Calculated properties

AlCl adsorbed on Al-terminated θ-CuAl2(001) / detailed balance with unit sticking on rev-vdW-DF2 (remark: this method missed its lab check on binding energies) / log10 k$_{des}$ (s⁻¹) at 200 °C: -1.4 / log10 k$_{des}$ (s⁻¹) at 300 °C: 1.6 / log10 k$_{des}$ (s⁻¹) at 400 °C: 3.7
Mo monomer on a monolayer of Ru strained pseudomorphically to Cu(111) / r2SCAN+rVV10 (remark: this method missed its lab check on metal adatoms; the adatom is partly embedded, or the surface buckles under it; the slab's magnetism may be an artefact; the added element's arrangement is assumed) / E$_{b}$ of the adatom relative to the free atom (negative = bound): -6.455 eV
2H-MoS2 in P63/mmc, C on S's site, 2H polytype, at the measured lattice, charge -2, atom: Mo with 1 C at 2.02 Å and 5 S at 2.42 Å, 2.0 Å from the defect / HSE06 ΔSCF on r2SCAN geometries (remark: such values missed their lab check, which had only other elements) / Mo 3d binding energy shift with respect to the pristine bulk: -1.09 eV
gaseous (SiH3)2O⁺, doublet, cation of: disiloxane / ωB97X-D3(BJ) / Hirshfeld charge at the Si center: 0.59 e / lowest Hirshfeld charge on a terminal H atom bonded to the central Si: 0.00 e / Hirshfeld charge of the most positive terminal H attached to the central Si: 0.09 e / Hirshfeld charge on the siloxo ligand: 0.32 e / Hirshfeld spin population on the central Si atom: 0.12 / lowest Hirshfeld atomic spin population of any monatomic H ligand on the central Si: 0.02
gas-phase reaction SiMe(NH2)3 → Si(NH2)3 + Me / r2SCAN-D4//PBE0-D3(BJ) / bond dissociation enthalpy at 298 K: 361.0 kJ mol⁻¹
reaction Co(CO)(NO)(N2)(g) + e⁻ → Co(NO)(N2)⁻(g) + CO⁺(g) + e⁻ / B2GP-PLYP-D3(BJ)//ωB97X-D3(BJ) (remark: not checked against measurements) / thermodynamic threshold energy at 0 K: 14.23 eV
SiO$_{2}$ on pseudomorphic Si$_{0.75}$Ge$_{0.25}$(110) with the in-plane lattice constant of Si, Si dangling bond (backed by three Si, a centre of the Pb family) near the interface, 0.7 Å into the Si0.75Ge0.25 from interface 2, total charge 0, reaction: Si-H → bare Si + H in a nearby bond / HSE (remark: one path at one site in one model; this method missed its lab check) / forward activation energy: 2.75 eV / activation energy of the reverse reaction: 0.71 eV / total-energy change from initial to final state: 2.04 eV
amorphous gallium zinc oxide (1:5 Ga:Zn) with one O replaced by N, O site, first coordination shell in the undefected structure: 2 Ga (1.82, 1.84 Å) + 1 Zn (1.98 Å) / r²SCAN (remark: a learned potential made the glass; not checked against measurements, and a related check on crystals missed; a single hole may be bound too weakly; one site in one model; the holes would rather be in the valence band) / effective correlation energy U: 1.31 eV
4H-silicon carbide, defect pair of a boron-on-silicon substitution and a fluorine-on-carbon substitution, 4H polytype, charge 0, Cs symmetry, local vibrational mode: the highest of 2, mostly of atoms other than the defect's B and F, in a phonon gap / r²SCAN (remark: its lab check passed, but had no case like this) / harmonic vibrational frequency shift on substituting ¹⁰B for the defect's ¹¹B: 1.4 cm-1 / Δν$_{harm}$ (¹²C→¹³C, one C at 1.66 Å from defect B): -14.1 cm-1
cubic ruthenium in Fm$\bar{3}$m, cubic, Ag substituting for Ru at an intrinsic stacking fault (ISF) on (111) / RPBE on rescaled r2SCAN geometries (VASP) (remark: not checked against measurements; the reference site may not be converged) / E$_{seg}$ at the site nearest the fault plane, negative for binding: 0.586 eV / segregation energy at the lowest-energy site near the fault (negative = bound): -0.078 eV
rutile GeO2 in P42/mnm, Al on Ge's site, charge -1, no free-carrier scattering, 1e20 defects/cm³, averaged over directions / r2SCAN + T-matrix and Boltzmann transport (remark: this method missed its lab check on dopants that give free carriers; the defect's scattering is probably a little low) / reduction in lattice thermal conductivity at 300 K: 7.0 % / additional thermal resistivity at 300 K: 1.4 m K/kW
exchange reaction SiHCl$_{3}$(g) + SiH$_{3}$N(CH$_{3}$)$_{2}$(g) → SiHCl$_{2}$N(CH$_{3}$)$_{2}$(g) + SiH$_{3}$Cl(g) / transition-state theory with Eckart tunneling on CCSD(T)//ωB97X-D3(BJ) (remark: not checked against measurements; part of the path wasn't followed, so the barrier may be higher) / log10 k$_{HPL}$ at 100 °C (k in cm³/molecule/s): -23.9 / log10 k$_{HPL}$ at 200 °C (k in cm³/molecule/s): -22.3 / log10 k$_{HPL}$ at 300 °C (k in cm³/molecule/s): -21.1 / log10 k$_{HPL}$ at 400 °C (k in cm³/molecule/s): -20.3